crystal, system, theory, A_iso(¹³C) [MHz], axial component b of the carbon-13 hyperfine tensor (A∥ = a + 2b) [MHz], ∫(ρ↑ − ρ↓) dV over the atom's Voronoi cell [electrons], s-projected spin magnetization within the atom's PAW sphere [electrons], p-orbital spin population in the atom's PAW sphere [electrons]
4H-SiC, "Fe_i, 4H polytype, charge -1, spin 1/2, about C1 symmetry, nucleus: C with 4 Si at 1.79 to 1.98 Å and 1 Fe at 2.00 Å, 2.0 Å from the atom with the most spin", HSE06 hybrid DFT, -7.62, 2.22, 0.016, -0.001, 0.011